Computed values

* RhAuF₆ [C2/m]: r2SCAN+rVV10 effective mass of electrons in the layer plane 0.89 m_0, DOS effective mass md* of the conduction band 4.3 m_0, conduction band effective density of states Nc at 300 K 2.2e+20 cm⁻³, energy difference between the first and second conduction bands 2.28 eV, hole effective mass 5.1 m_0, hole mass mh along the layers 3.6 m_0
* Pt₂Mn₂O₇ [Fd-3m]: DFT-HSE06 magnitude of the largest Mn magnetic moment within atomic spheres 3.84 μ_B, magnitude of the largest O magnetic moment within atomic spheres 0.32 μ_B
* RbCuFeP₂O₈ [P2₁/c]: r2SCAN+U calculated smallest direct gap 2.43 eV
* NbGaO₄ [I4₁md]: r2SCAN shifted to the HSE06 gap long-wavelength refractive index 2.20, high-frequency dielectric constant ε∞ 4.86, index of refraction n for 589 nm light 2.27, birefringence in the long-wavelength limit 0.096, optical anisotropy Δn (589 nm) 0.098, constringence 24